Calculated properties

amorphous InGaZnO4, O atom (neighbours Ga at 1.85 Å (which has 4 O), In at 2.19 Å (6 O), In at 2.23 Å (6 O), In at 2.63 Å (6 O); 3.93 Å from the defect) at an O vacancy (charge +2; the missing O was bonded to 2 Ga and 1 Zn; nearest metals Ga at 2.3 Å, Zn at 2.4 Å, Ga at 2.4 Å, Ga at 3.1 Å and In at 3.5 Å) by LAK ΔSCF on r2SCAN geometries (remark: not checked against measurements; a learned potential made the glass; without the cell's charged background, about 0.2 eV higher per unit of positive charge) -> O 1s XPS binding energy shift vs. the mean over O atoms in the defect-free film -0.07 eV
gas-phase reaction Co(mmp)2 → Co(mmp) + mmp, mmp: 1-methoxy-2-methyl-2-propoxo by a collision-limit estimate on r2SCAN-D4//PBE0-D3(BJ) (remark: not checked against measurements; a ground state's spin is unsure) -> log10 k_∞ (s⁻¹), upper bound, 200 °C -26.2, log10 k_∞ (s⁻¹), upper bound, 300 °C -17.9, log10 k_∞ (s⁻¹), upper bound, 400 °C -12.1
reaction Ru(C2H5)Cp(CO)2* → Ru(CH3CH)Cp(CO)2* + H* on Ru(0001) precovered with 10.1 O per nm², cell cross-section 1.59 nm^2 by harmonic transition-state theory on r2SCAN+rVV10//rev-vdW-DF2 (remark: the same calculation in rev-vdW-DF2 missed its lab check on clean surfaces' barriers; the barrier may be too high, as the path starts above the reactants' lowest state; may be too fast, as any rise to the separated fragments isn't counted) -> base-10 logarithm of the forward reaction rate constant in s⁻¹ at 200 °C 1.4, base-10 logarithm of the forward reaction rate constant in s⁻¹ at 300 °C 3.3, base-10 logarithm of the forward reaction rate constant in s⁻¹ at 400 °C 4.6, log10(s_r) at 300 °C, with s_r the reactive sticking coefficient without blocking by the layer -2.5
Mo(CO)5 adsorbed on the Mo(111) surface by rev-vdW-DF2 (remark: this method missed its lab check; some starts fell apart, so it may be short-lived) -> energy of formation from Mo(s), CH4(g), H2O(g) and H2(g) 5.22 eV
gas-phase reaction WCl5 + C6H5OH → W(OC6H5)Cl4 + HCl, second reactant: a molecular model of a phenolic hydroxyl; surface modeled: an oxidised carbon mask, or a resist by ωB97M-V//ωB97X-D3(BJ) (remark: not checked against measurements; strong spin-orbit coupling is left out) -> Δ_rH(298 K) -31.1 kJ/mol, ΔG_rxn (100 °C, 1 bar) -24.6 kJ/mol, ΔG_rxn (200 °C, 1 bar) -22.0 kJ/mol, ΔG_rxn (300 °C, 1 bar) -19.5 kJ/mol, ΔG_rxn (400 °C, 1 bar) -16.8 kJ/mol
a 6-atom Mo cluster on α-cristobalite SiO2(101) with 2.4 OSiMe3 and 2.4 OH per nm² by r2SCAN+rVV10 (remark: this method missed its lab check; reactions weren't searched for, so a lower one may exist) -> ΔE (surface-bond-breaking vs lowest-energy intact configuration) -1.94 eV
splitting of the silicon model compound SiH2(SiH3)-SiH3 at the Si-Si bond by the H2F3⁻ anion in water, plus 3 explicit H2O, etchant conc. 1 M, proceeding associatively by LC-ωPBE-D3(BJ)/SMD//B3LYP-D4 (remark: this method missed its lab check; the change with temperature is unreliable) -> log10 of the per-bond transition state theory rate in s⁻¹ at 80 °C in 1 M etchant -5.7
Cr_Mo defect in a free-standing 2H-MoTe2 monolayer by dielectric-dependent range-separated hybrid r2SCAN (remark: such values missed their lab check) -> charge-state transition level (+1/0) referenced to the VBM 0.12 eV, charge-state transition level (+1/0) under the CBM 1.78 eV, ε(+1/0) − E_vac -5.28 eV, charge-state transition level (0/-1) referenced to the VBM 1.37 eV, charge-state transition level (0/-1) under the CBM 0.53 eV, ε(0/-1) − E_vac -4.03 eV
polar o-ZrO2 co-doped with cation-site Sc (12.5%) and anion-site F (6.25%), zero pressure, single Zr28Sc4O60F4 SQS realization, lowest switching path found with all atoms free to move independently, 32 f.u. by DFT-LDA (remark: not checked against measurements) -> ferroelectric switching energy barrier 44.4 meV per formula unit
gas-phase ion-pair formation e⁻ + SnMe3Br → SnMe3⁺ + Br⁻ + e⁻ by ωB97M-V//ωB97X-D3(BJ) (remark: not checked against measurements) -> thermochemical threshold at 0 K 6.72 eV
hydroxylated α-Al2O3(0001), with 15.3 bridging OH per nm², band of the Mo-F stretch of F bonded to Mo (mixed with the bend of OH bonded to two Al; the higher in wavenumber of 2 such; one mode per cell) at the reacting site after the step O-H* + MoF6 → O-MoF5* + HF, 1.4 nm² cell by rev-vdW-DF2 (remark: the product may have lower forms) -> average interatomic distance in the bonds that stretch 1.881 angstrom
an extra Ru atom in amorphous TiO2, charge +4, Fermi level at mid-gap, mean over cells' lowest sites by PBEsol on r2SCAN geometries (remark: not checked against measurements; a learned potential made the glass) -> solution energy with bulk ruthenium as the reference state -0.06 eV, formation energy with μ_Ru set to the energy of an isolated Ru atom -7.83 eV
reaction IrF2* + H* → IrF* + HF* on the Ir(211) surface by rev-vdW-DF2 -> length of the breaking Ir-F bond in the transition state 2.09 angstrom, F–H distance in the transition state, forming bond 1.40 angstrom, transition-state imaginary-mode wavenumber with immobile slab atoms, sign dropped 578 cm^-1, net QTAIM charge on the adsorbate in the transition state -0.21 e, ΔZPE‡ (forward) -0.06 eV
3C-SiC (space group F-43m), Ti on C's site, charge +2, Ti relaxed off the site, like an interstitial beside a vacancy, no free-carrier scattering, 1e20 defects/cm³ by HSE06 (partly with r2SCAN force constants) + T-matrix and Boltzmann transport (remark: the same calculation in r2SCAN missed its lab check on dopants that give free carriers; the defect's scattering is probably a little low; may not be converged in the phonon mesh; from a small supercell, whose images affect the defect strongly) -> phonon thermal conductivity degradation (T = 300 K) 64 %, Δ(1/κ) at 300 K 3.3 m K/kW
Cu (111), bare, reaction Hf(NMe2)4 → Hf(NMe2)3* + NMe2* (Hf(NMe2)4 = tetrakis(dimethylamido)hafnium) at a full inhibitor layer of butylamine (bound by BuNH2 → C4H10N* + ½ H2; 6.1 per nm²), less one molecule per cell,, simulation cell cross-section 1.48 nm² by optB88-vdW//r2SCAN+rVV10 (remark: not checked against measurements; a surface atom is drawn up, over an unknown barrier; from a constrained structure, not a true saddle; the inhibitors move aside, over an unknown barrier) -> transition-state energy referenced to the reactants at infinite separation 2.73 eV, barrier height measured from the adsorbed state 3.60 eV
fluorinated w-ZnO(10-10) (11.9 F/nm²), reaction ZnH* + F* + H2(g) → ZnH2* + HF(g) at a top Zn atom (originally bonded to 4 F and 1 O), 1.34 nm^2 surface supercell by r2SCAN+rVV10 (remark: not checked against measurements; a state may be metastable; the surface is metastable, as it has a lower form) -> reaction energy of ligand uptake 0.69 eV
alpha-GaN, vacant N site paired with a H interstitial defect, spin magnetic moments of 0 and 1 μB in charge states +2 and +1, respectively by HISS + one-dimensional multiphonon theory with HSE06 coupling (remark: one charge is never the lowest (negative U); one vibration describes it poorly; from an extrapolated curve; near or past the s-wave limit, so it only shows fast capture; such values missed their lab check badly, and real capture can be far faster) -> direct multiphonon-emission cross section for conduction-band electron capture at 300 K, q = +2 2e-12 cm²
SiHF(ads) → SiF(ads) + H(ads) on Si-terminated TaSi2(10-12) by r2SCAN+rVV10//rev-vdW-DF2 (remark: not checked against measurements; the surface itself rearranges) -> energy of reaction with all species adsorbed separately -0.26 eV
Si46N32C26H28 model of a-SiCN:H at 21 at% H, reaction Si-C + HF → Si-F + H-C of one molecule with one Si-C bond, at one 2.03 Å bond picked for a low transition state, with the attacked Si bonded to 2 N and 2 C, and the leaving C to 4 Si at angles of 112°, 121° and 131° to the bond, at the transition state by r2SCAN+rVV10 (remark: the glass is a bond-switching model) -> partial-Hessian imaginary frequency (remaining host atoms fixed) 598 cm^-1, Si–C distance (attacked atom to leaving atom) 2.23 angstrom, r(Si_attacked–F_molecule) 2.21 angstrom, internuclear distance r from the transferred H to the F of the attacking molecule 1.16 angstrom, r(leaving C···transferred H) 1.38 angstrom
Se vacancy near the interface of h-BN on monolayer WSe2, distance 1.6 Å from interface 2 into the WSe2 monolayer, site bonded to 3 W atoms by r2SCAN+rVV10 (remark: one site in one model; one charge is only metastable; includes a wider rearrangement of the stack; not converged with the cell's size; the same calculation in HSE06 missed its lab check) -> defect level (-1/-2) above the valence band edge of monolayer WSe2 1.79 eV
HfF4(100) with an extra HfF4 formula unit, ligand transfer F* + AlCl(CH3)2 → Cl* + AlF(CH3)2, which hands Cl to the added Hf atom (originally bonded to 6 F), 1.52 nm^2 surface supercell by HSE06-D3(BJ)//r2SCAN+rVV10 (remark: not checked against measurements) -> ΔE_ads before reaction (negative if bound) -1.66 eV, ΔE_rxn (separated reactants → separated products) 0.03 eV, reaction energy before product desorption, relative to the separated reactants -1.91 eV, E_des of the gaseous product 1.94 eV
beta-MgPd3 (space group Pm-3m) by RPBE (remark: not checked against measurements) -> electron-phonon coupling strength λ 0.266, transport e-ph coupling strength λ_tr 0.291, logarithmic mean phonon energy, ω_log 11.0 meV
In-Ga-Zn oxide (amorphous, 3:1:1 metal atomic ratio), O atom (bonded to 3 In; 3.27 Å from the defect) at an O vacancy holding one H (charge +1; as H on metal; the missing O was bonded to 2 In and 2 Zn; nearest metals Zn at 2.0 Å, In at 2.1 Å, In at 2.4 Å, Zn at 2.6 Å and Zn at 3.1 Å) by HSE06 on r2SCAN geometries (remark: such values missed their lab check; a learned potential made the glass) -> C_Q(¹⁷O) 6.46 MHz
gas-phase reaction GeMe3(NC4H8) → GeMe3 + NC4H8, NC4H8: pyrrolidino by a collision-limit estimate on ωB97M-V//PBE0-D3(BJ) (remark: not checked against measurements) -> log10 k_∞ (s⁻¹), upper bound, 200 °C -14.7, log10 k_∞ (s⁻¹), upper bound, 300 °C -8.7, log10 k_∞ (s⁻¹), upper bound, 400 °C -4.4
surface reaction CHOH_ads → HCO_ads + H_ads on IrAl(110), Al/Ir termination by harmonic transition-state theory on r2SCAN+rVV10//rev-vdW-DF2 (remark: the same calculation in rev-vdW-DF2 missed its lab check on barriers) -> base-10 logarithm of the forward reaction rate constant in s⁻¹ at 200 °C 9.9, base-10 logarithm of the forward reaction rate constant in s⁻¹ at 300 °C 10.5, base-10 logarithm of the forward reaction rate constant in s⁻¹ at 400 °C 10.9, log10(k_rev/s⁻¹) at 300 °C, per site at unit coverages 3.5
Al(CH2CHCH2)(CH3)2* dissociation into Al(CH2CHCH2)(CH3)* and CH3* on the Al/Co-terminated CoAl(110) surface by rev-vdW-DF2 (remark: this method missed its lab check; the path may not begin at the reactant's pose) -> apparent activation barrier, referenced to the gas-phase reactant -2.34 eV
substitutional N at the O site in amorphous In2O3, fourfold oxygen site, In–O bonds of 2.17, 2.18, 2.29 and 2.37 Å before substitution, ε_F at the CBM, ½N2 and ½O2 as references by r2SCAN meta-GGA (remark: a learned potential made the glass; not checked against measurements, and a related check on crystals missed; one site in one model; in a larger cell the conduction band may take its electrons) -> defect formation energy E^f[X^q] for q = -1 4.99 eV
H-terminated Si(001)-(2×1) except at the reaction site, reaction Cl* + H* → HCl(g) (recombinative desorption) at the two atoms of one dimer (Si-Cl and Ge-H), periodic surface cell, 2.36 nm² by HSE06-D3(BJ)//r2SCAN+rVV10 (remark: r2SCAN+rVV10 missed its lab check on barriers; no saddle was found) -> activation energy 2.66 eV
atomic H adsorbed on Ni/Si-terminated NiSi(111) precovered with 2.6 H per nm², 1.54 nm² cell by optB88-vdW//rev-vdW-DF2 (remark: the same calculation in rev-vdW-DF2 missed its lab check on clean surfaces; the layer rearranges into a higher form than its reference, and a lower one may exist) -> ΔE_form, H2(g) reference -0.23 eV
the aqueous conversion of [Zn(C2H8N2)2(H2O)2]²⁺ (octahedral, singlet, ligand bound by 4 amine N) to [Zn(C2H8N2)2]²⁺ (tetrahedral, singlet, ligand bound by 4 amine N), balanced by liquid water; ligand, in any protonation state: ethylenediamine by ωB97M-V/SMD//B3LYP-D4 with no outer waters (remark: not checked against measurements) -> standard free energy change ΔG° at 25 °C -8.8 kJ/mol
gas-phase dissociation c-C4H3F5 → C4H2F5 (SMILES FC1[CH]C(F)(F)C1(F)F) + H, parent molecule: 1,1,2,2,3-pentafluorocyclobutane by ωB97M-V//ωB97X-D3(BJ) (remark: not checked against measurements) -> 0 K bond dissociation energy 4.39 eV
BuNH2 adsorbed on Si(100)-(2×1), with one OH and one H on each dimer, and every OH on the same side of the row, adsorbed without dissociation, 0.85/nm² by ωB97M-V//r2SCAN+rVV10 (remark: not checked against measurements) -> electronic adsorption energy ΔE_ads, exothermic negative -0.89 eV